DFT results

Crystal  Symmetry  Functional  Remark  Result
MgCd4Se5  R3m, No. 160  r2SCAN+rVV10  without LO-TO splitting  highest zone-center phonon 304 cm-1
BaCu2P2S6  P-1, No. 2  r2SCAN meta-GGA  -  static dielectric constant 11.3